Task: estimate the r²SCAN result for HfCoCu (Cmcm).
Answer: field gradient Vzz (Hf) 11.0 ×10²¹ V/m², field gradient's asymmetry (Hf) 0.07, quadrupole coupling size (Hf) 898 MHz, highest NQR line (Hf) 192 MHz, field gradient Vzz (Co) -1.15 ×10²¹ V/m² and field gradient's asymmetry (Co) 0.65

Q: What does r2SCAN+rVV10 give for K5OIBr2 (Immm, No. 71)?
A: The distance to the next valence band is 0.36 eV.